orthorhombic SnGeHf2O8 (Cmm2), at 2 GPa by DFT (r2SCAN) -> hole eff. mass (directional harmonic avg.) 1.838 m_0
NaNbS2 (P63/mmc), +3% biaxial strain in the (10-10) plane, other dimensions held by DFT-PBE -> hole eff. mass (directional harmonic avg.) 0.661 m_0, energy relative to the unstrained structure 16.15 meV/atom, average of the two in-plane principal stresses (tension taken as positive) 4.738 GPa
rhombohedral CuK5Sb2 (R-3m), -2.4% biaxial strain in the (0001) plane by vdW-DF-cx (remark: doubtful) -> hole eff. mass (directional harmonic avg.) 1.123 m_0
trigonal GaInScN3 (P3m1), -0.8% biaxial strain in the (10-10) plane by DFT-PBEsol (remark: doubtful) -> hole eff. mass (directional harmonic avg.) 0.647 m_0
orthorhombic hafnium silicate (HfSiO4) (Ima2), +1% uniaxial strain along [100], other dimensions held by DFT-PBE (remark: doubtful) -> hole eff. mass (directional harmonic avg.) 2.342 m_0
rhombohedral ZnBeMg2Te4 (R3m) by DFT (LDA) -> hole eff. mass (directional harmonic avg.) 0.348 m_0
tetragonal Zr3HfS8 (P-4m2) by DFT-PBE -> hole eff. mass (directional harmonic avg.) 0.392 m_0
monoclinic NaPSe2 (C2/m) by DFT-PBEsol -> hole eff. mass (directional harmonic avg.) 1.471 m_0
monoclinic Sc2B3N5 (C2) by DFT-PBEsol (remark: doubtful) -> hole eff. mass (directional harmonic avg.) 0.977 m_0
BeLa2Sb2Te (P-6m2), at 6 GPa by DFT (r2SCAN) -> hole eff. mass (directional harmonic avg.) 0.414 m_0
α-boron suboxide, -4.5% uniaxial strain along [0001], other dimensions held by DFT-PBEsol (remark: doubtful) -> hole eff. mass (directional harmonic avg.) 0.500 m_0
Mo3WSSe7, freestanding sheet, +1% biaxial strain in its plane by DFT-PBE -> hole eff. mass (directional harmonic avg.) 0.562 m_0, energy relative to the unstrained structure 2.483 meV/atom, avg. in-plane σ2D (tension > 0) 1.340 N/m